Calculated properties

GeSi3 [C2], (100) surface, 6.7 Å film, hydrogen-capped / r²SCAN / CBM depth below vacuum: 3.58 eV
antifluorite Li2Se [Fm-3m], (111) surface, 13.7 Å film / GGA-PBEsol / ionization energy: 4.57 eV
L21 TiCo2Sn(110) slab, 8.5 Å thick / GGA-PBEsol / computed E_gap: 0.00 eV
orthorhombic ordered PtIn1.5Al0.5(010) slab [No. 65], 12.5 Å thick / GGA-PBEsol / computed E_gap: 0.00 eV